| Formula | Symmetry | Method | Shear modulus [GPa] | Young's modulus [GPa] |
|---|---|---|---|---|
| ScP2O2N3 | P21/c, No. 14 | DFT (r2SCAN) | 87 | 218 |
| ZnGaIO6 | P321 | r2SCAN+rVV10 | 72 | 188 |
| Sc2ZrGe3 | Cmcm, No. 63 | DFT (r2SCAN) | 67 | 166 |
| PbSnTe2 | P21/m, No. 11 | r2SCAN+rVV10 | 13 | 34 |
| Ir3AsP | I4/mmm, No. 139 | DFT (r2SCAN) | 46 | 124 |
| Cs2Zn2BeTe4 | Ibam, No. 72 | DFT (r2SCAN) | 14 | 34 |
| Sc3CO2 | Immm, No. 71 | DFT (r2SCAN) | 137 | 329 |
| Sc10Zr5Ru10Ag9Ga | I4, No. 79 | DFT-PBEsol | 61 | 161 |